DFT results

Within GGA-PBEsol, CaGa8La2Mg (P-4m2) ((2,2) superlattice) is found to have a formation energy of -0.43 eV/atom.
Within vdW-DF-C09, Y5B (R-3m) is found to have a density of states within about 0.4 eV of the Fermi level of 1.529 states/eV per atom.